When Ba8Bi4O3 (I4/mmm) is calculated with r²SCAN+rVV10, the (ρλ)_max (worst transport axis) is 243 ×10⁻¹⁶ Ω m².